formula, space group, functional, density of states within about 0.4 eV of the Fermi level [states/eV per atom]
Ca2Ge3Pd4Sc, "P-4m2, no. 115", r²SCAN, 0.543